With r2SCAN+rVV10, we obtain for the reaction Zn(C2H5)2(g) → ZnC2H5* + C2H5* (dissociative adsorption) at two atoms of one trimer (bare As and bare As) on clean InAs(111)B-2×2 (1.92 nm² cell) a new Zn-As bond length in the product of 2.43 angstrom and a new C-As bond length in the product of 1.98 angstrom.